r2SCAN+rVV10 predicts that MnSi₂Bi [P1] has a density of 7.37 g/cm³, an energy above competing phases of 85 meV/atom, a cohesive energy of 4.03 eV/atom and a states at Fermi level of 0.09 per eV per atom.
r2SCAN+U gives CoFeInO₄ [R3m] a density of 5.85 g/cm³ and an energy above competing phases of 16 meV/atom.
r2SCANh predicts that needle-like strontium hafnium selenide [Pnma] has a magnetic moment of 0.00 μB per atom.
the learned potential PET-MAD, at its own relaxed structure and not DFT's gives Ca₂Zr₃Se₈ [R3̄m] a volume in a learned potential, at its own relaxed structure of 28.58 Å³ per atom, a formation energy in a learned potential, at its own relaxed structures of -1.775 eV per atom and an energy above rivals in a learned potential, at its own relaxed structures of 31 meV per atom.
r2SCAN+rVV10 gives MgTeO₃ (magnesium tellurite) [R3̄] an energy above competing phases of 25 meV/atom.
r2SCAN meta-GGA predicts that In₉B [Pmmn] has a formation energy of 0.04 eV per atom.
r2SCAN meta-GGA predicts that Cu₃VO₆ [P2₁/c] has a largest atomic moment of 0.88 μB, a magnetisation of 0.00 T and a lead of parallel spins over the best other order of -32 meV per magnetic atom.
r2SCAN meta-GGA gives NaTiVN₃ [Pc] a magnetic moment of 0.00 μB per atom.